Calculated properties

When interstitial F at the Σ5 (310)[001] symmetric tilt grain boundary in fluorite CoSi2 (1.12 at/nm² of solute) is calculated with DFT-PBEsol (remark: not checked against measurements; a lower structure may exist), the segregation energy from the same sort of site in bulk CoSi<sub>2</sub> (negative if bound) at the most stable site is -1.29 eV.